With r2SCAN+rVV10, we obtain for initially adsorbate-free hexagonal La2O3(0001) bearing 5.8 adsorbed HBr per nm² (cell area 1.20 nm²) (remark: a rebuilt layer, which a real surface needn't reach) a mean Bader charge before the modification (surface La bonded to 2 Br of the added atoms) of 2.09 e, a mean Bader charge after the modification (surface La bonded to 2 Br of the added atoms) of 2.10 e, a mean length of the intact back bonds to O before the modification (surface La bonded to 2 Br of the added atoms) of 2.516 Å and a mean length of the intact back bonds to O after the modification (surface La bonded to 2 Br of the added atoms) of 2.551 Å.